First-principles data

Crystal	Symmetry	System	Method	Lowest zone-center optical phonon frequency (negative if imaginary) [cm^-1]
TaSi2CGe2	Imm2	-	r2SCAN	28.71
ZrPt4Sn	F-43m	on the lattice of ZrNi4Sn	MACE-MPA-0 (machine-learned potential)	-114.0
Mg2Rh4GaSi	P4/mmm	-	MACE-MPA-0 (machine-learned potential)	117.2
Ti3Mn	Immm	under an applied pressure of 3 GPa	PBEsol	100.6